Simulation summary

formula	space group	system	method	result	measured
anatase TiO2(1 1 0) slab	I41/amd	slab thickness = 4.0 Å	hybrid DFT (HSE06)	electron affinity χ 3.5 eV	TiO2 (anatase, I41/amd): electron affinity = 3.9 eV
SbGaSe2Te	R3m	-	DFT (r2SCAN)	calculated bandgap energy 0.0 eV	-
Li6SbAs	R-3m	neutral As vacancy, 32-atom cell	DFT (PBE)	largest local magnetic moment (spin contribution) 0.015 μB	-
HfZrO4	I41/a	neutral Zr interstitial, periodic cell with 24 atoms	HSE06@PBE	calculated maximum gap around the Fermi energy 3.475 eV; calculated energy of the lowest unoccupied state relative to the highest occupied state 1.391 eV	-